First-principles data

* CsLi3S2 [P-4m2]: DFT (PBEsol) calculated VBM–CBM gap 1.8 eV
* AlNF [C2/m], in the InNF lattice: r²SCAN+rVV10 calculated VBM–CBM gap 0.5 eV
* C4H8N2O3 [P2_1]: HSE06+D3 shortest O–neighbor distance in the first coordination shell 1.245 angstrom, first-shell O bond distance (max.) 1.262 angstrom
* Zr3Ga5 [Pmmm], in the Ti3Ga5 lattice: MVS DOS near EF (about ±0.2 eV) 0.342 states/eV per atom